the gas-phase reaction H2O + cyclo[OSiH2OSiH2OSiH2] → HOSiH2OSiH2OSiH2OH (second reactant: a molecular model of a siloxane ring of three Si; surface modeled: silica) was studied in transition-state theory with Eckart tunneling on ωB97M-V//ωB97X-D3(BJ) (remark: not checked against measurements), where its log10(k∞/cm³ molecule⁻¹ s⁻¹) at 100 °C equals -27.7, its log10(k∞/cm³ molecule⁻¹ s⁻¹) at 200 °C equals -24.5, its log10(k∞/cm³ molecule⁻¹ s⁻¹) at 300 °C equals -22.4 and its log10(k∞/cm³ molecule⁻¹ s⁻¹) at 400 °C equals -20.9.

Within transition-state theory with Eckart tunneling on PW6B95-D3(BJ)//ωB97X-D3(BJ), the gas-phase oxidative addition WCp2 + NH3 → WH(NH2)Cp2 (remark: the same calculation in ωB97M-V missed its lab check on rates; needs a change of spin, so may be far slower; may be far slower at low pressure; strong spin-orbit coupling is left out) is found to have a log10 k (k in cm³ molecule⁻¹ s⁻¹, 100 °C, singlet path, high-pressure limit) of -17.7, a log10 k (k in cm³ molecule⁻¹ s⁻¹, 200 °C, singlet path, high-pressure limit) of -17.0, a log10 k (k in cm³ molecule⁻¹ s⁻¹, 300 °C, singlet path, high-pressure limit) of -16.4 and a log10 k (k in cm³ molecule⁻¹ s⁻¹, 400 °C, singlet path, high-pressure limit) of -16.0.

Within transition-state theory with Eckart tunneling on PBE0-D3(BJ)//ωB97X-D3(BJ), the gas-phase insertion MoH2Cp2 + SiF2 → MoH(SiHF2)Cp2 (remark: the same calculation in ωB97M-V missed its lab check on rates; part of the path wasn't followed, so the barrier may be higher; may be far slower at low pressure) is found to have a log10(k∞/cm³ molecule⁻¹ s⁻¹) at 100 °C of -15.7, a log10(k∞/cm³ molecule⁻¹ s⁻¹) at 200 °C of -15.5, a log10(k∞/cm³ molecule⁻¹ s⁻¹) at 300 °C of -15.3 and a log10(k∞/cm³ molecule⁻¹ s⁻¹) at 400 °C of -15.1.

Within transition-state theory with Eckart tunneling on PBE0-D3(BJ)//ωB97X-D3(BJ), the gas-phase protolysis Rh(Me-amd)(CO)2 + HCl → RhCl(CO)2 + HMe-amd (HMe-amd: N,N'-dimethylacetamidine, Me-amd: N,N'-dimethylacetamidinate) (remark: the same calculation in ωB97M-V missed its lab check on rates; overstated, as the saddle lies below the reactants; the pair may be trapped as a complex) is found to have a log10(k∞/cm³ molecule⁻¹ s⁻¹) at 100 °C of -13.3, a log10(k∞/cm³ molecule⁻¹ s⁻¹) at 200 °C of -12.0, a log10(k∞/cm³ molecule⁻¹ s⁻¹) at 300 °C of -12.0 and a log10(k∞/cm³ molecule⁻¹ s⁻¹) at 400 °C of -12.2.

Within transition-state theory with Eckart tunneling on CCSD(T)//ωB97X-D3(BJ), the reaction of MoOCl4 with H2O2 to form MoO(OOH)Cl3 and HCl in the gas phase (remark: the same calculation in ωB97M-V missed its lab check on rates; its basis overbinds saddles with such heavy atoms, so the barrier is probably too low) is found to have a log10(k∞/cm³ molecule⁻¹ s⁻¹) at 100 °C of -18.1, a log10(k∞/cm³ molecule⁻¹ s⁻¹) at 200 °C of -17.3, a log10(k∞/cm³ molecule⁻¹ s⁻¹) at 300 °C of -16.7 and a log10(k∞/cm³ molecule⁻¹ s⁻¹) at 400 °C of -16.2.

the oxidative addition of HI to Ir(acac)(CO)2 to form IrH(acac)I(CO)2 in the gas phase (acac: acetylacetonate) was studied in transition-state theory with Eckart tunneling on PW6B95-D3(BJ)//ωB97X-D3(BJ) (remark: the same calculation in ωB97M-V missed its lab check on rates; may be far slower at low pressure), where its log10(k∞/cm³ molecule⁻¹ s⁻¹) at 100 °C equals -17.7, its log10(k∞/cm³ molecule⁻¹ s⁻¹) at 200 °C equals -16.8, its log10(k∞/cm³ molecule⁻¹ s⁻¹) at 300 °C equals -16.3 and its log10(k∞/cm³ molecule⁻¹ s⁻¹) at 400 °C equals -15.8.

the vapor-phase ligand metathesis of SiF4 with AlH(CH3)2 giving SiHF3 and Al(CH3)2F was studied in transition-state theory with Eckart tunneling on PBE0-D3(BJ)//ωB97X-D3(BJ) (remark: not checked against measurements; overstated, as the saddle lies below the reactants), where its log10(k∞/cm³ molecule⁻¹ s⁻¹) at 100 °C equals -12.3, its log10(k∞/cm³ molecule⁻¹ s⁻¹) at 200 °C equals -12.7, its log10(k∞/cm³ molecule⁻¹ s⁻¹) at 300 °C equals -13.0 and its log10(k∞/cm³ molecule⁻¹ s⁻¹) at 400 °C equals -13.1.

the gas-phase abstraction Ni(tmeda)Cl2 + CH3 → Ni(CH3N(CH2)CH2CH2N(CH3)CH3)Cl2 + CH4 (tmeda: tetramethylethylenediamine) was studied in transition-state theory with Eckart tunneling on PBE0-D3(BJ)//ωB97X-D3(BJ) (remark: not checked against measurements; spin-contaminated), where its log10(k∞/cm³ molecule⁻¹ s⁻¹) at 100 °C equals -26.4, its log10(k∞/cm³ molecule⁻¹ s⁻¹) at 200 °C equals -24.0, its log10(k∞/cm³ molecule⁻¹ s⁻¹) at 300 °C equals -22.3 and its log10(k∞/cm³ molecule⁻¹ s⁻¹) at 400 °C equals -21.1.